Simulation summary

orthorhombic Al1 As2 Ga3 Sb2 [#35], B incorporated on the Al sublattice (B_Al), 1 in 4 by HSE -> theoretical maximum gap around the Fermi energy 0.802 eV, theoretical occupied-unoccupied gap 0.802 eV
Ba2InSbO6 [Fm-3m] by r2SCANh -> theoretical maximum gap around the Fermi energy 2.406 eV, theoretical occupied-unoccupied gap 2.406 eV
monoclinic Ca1 P4 [#14], neutral vacant P site (Va_P) (4-fold site), 30-atom cell by HSE -> theoretical maximum gap around the Fermi energy 0.680 eV, theoretical occupied-unoccupied gap 0.680 eV, total spin magnetic moment of the cell 1 μB, largest atomic spin magnetic moment 0.278 μB
monoclinic strontium dialuminate [#15], Nb incorporated on the Sr sublattice (Nb_Sr), 1 in 4 by PBEsol0 -> theoretical maximum gap around the Fermi energy 3.530 eV, theoretical occupied-unoccupied gap 2.670 eV, total spin magnetic moment of the cell 3 μB, largest atomic spin magnetic moment 1.739 μB; vs expt.: SrAl4O7 (C2/c): optical gap = 5.11 eV (powder, doped with 15% Dy3+, combustion synthesis, UV absorption)
orthorhombic yttrium orthovanadate [#63], In incorporated on the Y sublattice (In_Y), 1 in 6 by HSE -> theoretical maximum gap around the Fermi energy 5.052 eV, theoretical occupied-unoccupied gap 5.052 eV; vs expt.: undoped YVO4 (I41/amd): band gap = 3.5 eV
hexagonal potassium chromite [#194] by GGA-PBEsol (remark: not the ground state) -> theoretical maximum gap around the Fermi energy 1.036 eV, theoretical occupied-unoccupied gap 1.036 eV
monoclinic tungsten trioxide [#14] by DSH (remark: doubtful: the cell's symmetry or starting geometry may have kept it from a lower structure) -> theoretical maximum gap around the Fermi energy 3.749 eV, theoretical occupied-unoccupied gap 3.749 eV; vs expt.: band gap = 2.7 eV
trirutile zinc tantalate by DD-PBE0 -> theoretical maximum gap around the Fermi energy 4.492 eV, theoretical occupied-unoccupied gap 4.492 eV; vs expt.: ZnTa2O6 (Pbcn): band gap = 4.36 eV
rhombohedral Bi1 K1 Se1 Te1 [#160], P incorporated on the Se sublattice (P_Se), 1 in 7 by r²SCAN -> theoretical maximum gap around the Fermi energy 1.380 eV, theoretical occupied-unoccupied gap 0.000 eV
tetragonal silicon disulfide [#122], Li incorporated on the Si sublattice (Li_Si), 1 in 8 by GGA-PBEsol -> theoretical maximum gap around the Fermi energy 1.271 eV, theoretical occupied-unoccupied gap 0.497 eV
monoclinic As3 Ga2 In2 P1 [#5], Ge incorporated on the As sublattice (Ge_As) (site 1 of 2), 1 in 12 by v2-sregTM -> theoretical maximum gap around the Fermi energy 0.578 eV, theoretical occupied-unoccupied gap 0.000 eV
orthorhombic ordered Ge0.75Si0.25 [#25], In incorporated on the Ge sublattice (In_Ge) (next to 4 Ge), 1 in 24 by HSE -> theoretical maximum gap around the Fermi energy 0.311 eV, theoretical occupied-unoccupied gap 0.000 eV